[r2SCAN+rVV10] triclinic Ga₂Si₄O₁₁ (P-1): bulk modulus = 68 GPa
[r2SCAN] BaPt(BO3)2 (R-3): bulk modulus = 120 GPa